r2SCAN gives Ag2NiTi2Se6 in P-31m a spacing between the uppermost valence band and the next one of like spin of 0.00 eV.

r2SCAN predicts that CeNpO2Te in I4mm has a spacing between the uppermost valence band and the next one of like spin of 0.34 eV.

r2SCAN predicts that B6Ba2EuO12 in R-3 has a spacing between the uppermost valence band and the next one of like spin of 0.00 eV.

r2SCAN+U+rVV10 predicts that CsNaMnCl4 in P21/m has a spacing between the uppermost valence band and the next one of like spin of 0.23 eV.

r2SCAN+rVV10 predicts that RbVP2S7 in C2 has a spacing between the uppermost valence band and the next one of like spin of 0.18 eV.

r2SCAN+U gives the lithium chromium niobium oxide Li2Cr3NbO8 in P63mc a spacing between the uppermost valence band and the next one of like spin of 0.00 eV.

r2SCAN gives the strontium copper fluoride SrCuF6 in P-1 a spacing between the uppermost valence band and the next one of like spin of 0.36 eV.

r2SCAN+U+rVV10 predicts that the radium vanadium bromide Ra2VBr6 in P21/c has a spacing between the uppermost valence band and the next one of like spin of 0.00 eV.

r2SCAN predicts that AgPdO(PO4) in P-1 has a spacing between the uppermost valence band and the next one of like spin of 0.01 eV.

r2SCAN+U predicts that the thallium iron protactinium oxide TlFePaO5 in P-1 has a spacing between the uppermost valence band and the next one of like spin of 0.74 eV.

r2SCAN+rVV10 gives the cesium thallium plutonium iodide CsTl2PuI6 in P1 a spacing between the uppermost valence band and the next one of like spin of 0.10 eV and a separation of the valence-band edges of the two spin channels of 0.00 eV.

r2SCAN+rVV10 gives the thallium bismuth neptunium selenide Tl3Bi3NpSe8 in R-3m a spacing between the uppermost valence band and the next one of like spin of 0.06 eV.

r2SCAN+U gives the bismuth chromium oxide BiCrO3 in P21/c a spacing between the uppermost valence band and the next one of like spin of 0.29 eV.

r2SCAN+U+rVV10 gives FeGe2F6 in C2/c a spacing between the uppermost valence band and the next one of like spin of 0.38 eV.

r2SCAN+U predicts that CsMn2V2O7Cl in Pma2 has a spacing between the uppermost valence band and the next one of like spin of 0.00 eV.

r2SCAN gives Ag2RuF6 in P4/mnc a spacing between the uppermost valence band and the next one of like spin of 0.57 eV.

r2SCAN predicts that the zinc zirconium fluoride ZnZr2F11 in C2/c has a spacing between the uppermost valence band and the next one of like spin of 0.00 eV and a separation of the valence-band edges of the two spin channels of 0.01 eV.

r2SCAN+U predicts that MnVO4·H2O in C2/c has a spacing between the uppermost valence band and the next one of like spin of 0.00 eV.

r2SCAN predicts that the chromium titanium vanadium sulfide CrTiVS4 in Cm has a spacing between the uppermost valence band and the next one of like spin of 0.26 eV.

r2SCAN gives Rb2HgF5 in C2/c a spacing between the uppermost valence band and the next one of like spin of 0.22 eV.

r2SCAN predicts that CsKReF6 in P-31c has a spacing between the uppermost valence band and the next one of like spin of 0.00 eV.

r2SCAN+rVV10 predicts that Rb2Y2PuS6 in C2/m has a spacing between the uppermost valence band and the next one of like spin of 0.26 eV.

r2SCAN+U+rVV10 gives the cesium thallium cobalt chloride CsTlCoCl4 in P21/m a spacing between the uppermost valence band and the next one of like spin of 0.11 eV.

r2SCAN+rVV10 gives Eu2GeI6 in P-31m a spacing between the uppermost valence band and the next one of like spin of 0.00 eV and a separation of the valence-band edges of the two spin channels of 2.20 eV.